Crystal & Symmetry & Case & Functional & Result \\
\hline
beta-GaS & P63/mmc & I substituting for S, 1 in 16 & r²SCAN+D3(BJ) & cell parameter a 3.606 Å; mean dopant-site bond length (CN = 3) 2.812 Å; change in average atomic volume 2.874 % \\
CdHgZnS$_{3}$ & P2$_{1}$ & - & PBEsol & formation enthalpy -0.55 eV atom⁻¹ \\